Formula	Space group	System	Functional	Remark	Result
copper difluoride	-	nanosheet	r²SCAN	-	VBM depth below vacuum 8.1 eV
monoclinic TaAsO	P21/c, monoclinic	-	MACE-MPA-0 (machine-learned potential)	without LO-TO splitting	ω_max(Γ) 440 cm-1
Ta4Ag	I4/mmm	-	EAM (force field)	-	min. optical phonon freq. at Γ (imag. as negative) 81.80 cm-1
InGaAl4N6	Cm	+1.6% biaxial strain in the (100) plane, other dimensions held	GGA-PBEsol	doubtful	reciprocal of the direction-averaged inverse hole effective mass 0.845 m_0